Simulation summary

| Formula | Space group | Theory | Remark | Sc₃AlO₆–Ga₃AlO₆ mixing energy (R3 endmembers as reference) [meV atom⁻¹] |
|---|---|---|---|---|
| AlGaSc₂O₆ | R3 | WC | doubtful: it includes the strain energy of another functional's geometry | 8.954 |